formula, space group, case, theory, remark, result, observed
cubic RhBiS (rhodium bismuth sulfide), P2₁3, "point defect Pb_Bi, 1 in 8", MACE-MPA-0 (machine-learned potential), -, ΔE_sub 0.36 eV, -
cubic Hf₆InGaN (hafnium indium gallium nitride), F4̄3m, -, rMS-RPBEl, -, average volume per atom 18.8 Å³/atom, -
BaTa2O6, P-31m, "(11-20) surface, 5.3 Å film", BLYP, -, calculated minimum direct band gap 4.300 eV, "bulk BaTa2O6 (tetragonal, P4/mbm): band gap = 3.8 eV"
cubic CrMnIrSi (chromium manganese iridium silicide), F4̄3m, "(110) face, 6.2 Å film", PBEsol+DMFT, -, largest long-lived d-shell local moment in the paramagnetic state 3.585 μB; largest equal-time local magnetic moment of any d shell 3.812 μB, -
Cu4GaTe5, R3m, "(11-20) surface, 8.3 Å film", r2SCAN+SOC, doubtful: it includes the strain energy of another functional's geometry, surface formation energy 0.38 J m-2, -
trigonal RuCoPbO₆ (ruthenium cobalt lead oxide), P312, -, HISS, -, maximum spin magnetic moment on a single atom 1.814 μB, -
Cr-Ir compound CrIr₄, -, "thin film exposing the (110) face, about 8 Å thick ({210} on the underlying cubic axes)", PBEsol+SOC, -, magnetization M 0.18 μ_B/atom, -
LiSrBO3, P21/c, "La substituting for Sr, 1 in 4", DFT (r2SCAN), -, M_tot per cell 1 μB; maximum spin magnetic moment on a single atom 0.194 μB, -
tetragonal Fe-Pt-Ni compound Fe₄Pt₄Ni, I4/mmm, -, PBEsol+SOC, -, magnetization M 1.44 μ_B/atom, -
tetragonal Mn-Fe-Pt-Ni compound MnFe₄PtNi₄, P4mm, "(110) face, 3.6 Å film", PBEsol+DMFT, -, largest long-lived d-shell local moment in the paramagnetic state 3.967 μB; largest equal-time local magnetic moment of any d shell 4.051 μB, -
Ruddlesden-Popper Ba₂SnO₄, I4/mmm, "point defect Y_Ba, 1 in 10", r2SCAN+SOC, doubtful: it includes the strain energy of another functional's geometry, ΔE_sub 0.73 eV, -
tetragonal Ba₂Cu₃NiP₈ (barium copper nickel phosphide), P4̄m2, -, DFT (r2SCAN), -, average volume per atom 18.5 Å³/atom, -
V3P, Pm-3n, "As substituting for P, 1 in 8", PET-MAD-S 1.6 (machine-learned potential), -, ΔE_sub 0.82 eV, -
A15 Nb₃Rh, -, "point defect Cu_Rh, 1 in 8", optB88-vdW, doubtful: it includes the strain energy of another functional's geometry, ΔE_sub 1.44 eV, -
spinel HgIn₂S₄, -, "neutral point defect S_Hg, 28-atom cell, from the pure elements", DFT (LDA), doubtful: it includes the strain energy of another functional's geometry, defect formation energy 1.70 eV, -
monoclinic CaZn₃Ge₂ (calcium zinc germanide), C2/m, "(100) face, 7.2 Å film", hybrid DFT (HSE06), doubtful, E_vac − EF 3.72 eV, -
tetragonal Pd₇CuAs₂ (palladium copper arsenide), I4/mmm, -, DFT-PBEsol, -, lowest zone-centre optic mode frequency (negative when imaginary) 70.49 1/cm, -
trigonal SiSb₄Te₇, P3̄m1, "point defect In_Si, 1 in 4", DFT (LDA), doubtful: it includes the strain energy of another functional's geometry, ΔE_sub -0.94 eV, -
triclinic SnZnO₂ (tin zinc oxide), P1̄, "neutral point defect Snᵢ, 32-atom cell, from the pure elements", BEEF-vdW, doubtful: it includes the strain energy of another functional's geometry, defect formation energy 2.23 eV, -
BeH2O2, P212121, "Au substituting for Be, 1 in 8", M06-2X, -, calculated electronic gap between occupied and empty levels 5.338 eV; M_tot per cell 1 μB; maximum spin magnetic moment on a single atom 0.575 μB, -
cubic Mo-Rh-Pb compound Mo₁₂Rh₃Pb, Fm3̄, -, DFT-PBEsol, -, average volume per atom 15.4 Å³/atom, -
orthorhombic CsPb₂Cl₅ (cesium lead chloride), Immm, "(100) face, 10.8 Å film", DFT-PBEsol, -, surface formation energy 0.21 J m-2, -
monoclinic CaMg₅Se₆ (calcium magnesium selenide), C2/m, "(010) face, 11.7 Å film", HISS+SOC, doubtful: it includes the strain energy of another functional's geometry, surface formation energy 0.85 J m-2, -
hexagonal VSe₂ (vanadium selenide), P6̄m2, "point defect As_Se (site 1 of 4), 1 in 24", MS0, -, electronic DOS in a window of about ±0.4 eV centered on the Fermi energy 0.260 states/eV per atom; spin polarization around the Fermi energy 62.43 %; M_tot per cell 13 μB; maximum spin magnetic moment on a single atom 1.367 μB, -
tetragonal Zr-Ta-Al compound ZrTa₂Al₄, I4/mmm, -, DFT-PBEsol, -, K0 143 GPa, -
monoclinic Ba₄PbSeI₂, P2/m, -, hybrid DFT (HSE06), -, calculated max. energy gap near EF 0.234 eV; calculated electronic gap between occupied and empty levels 0.234 eV, -
perovskite YTiO3, Pnma, "Ge substituting for O (4-fold site), 1 in 24", hybrid DFT (HSE06), doubtful: it includes the strain energy of another functional's geometry, ΔE_sub 9.29 eV, -
monoclinic CdHg₂Te₃ (cadmium mercury telluride), Cc, "(010) face, 6.9 Å film", DFT-PBEsol, -, ionization potential 4.94 eV, -
BaIrSbO6, P312, "(11-20) surface, 10.6 Å film", GAM, -, magnetization M 0.11 μ_B/atom, -
monoclinic La₄SbP₂Se, P2/m, "neutral point defect Pᵢ, 32-atom cell", DFT-PBEsol, -, electronic DOS in a window of about ±0.4 eV centered on the Fermi energy 0.346 states/eV per atom, -
orthorhombic SiO₂, Ibam, -, TASK, -, optical transition energy (median) 16.83 eV, -
LaRhNiSnAs, P4/nmm, "neutral As vacancy, 30-atom cell, from the pure elements", DFT (r2SCAN), -, defect formation energy 3.66 eV, -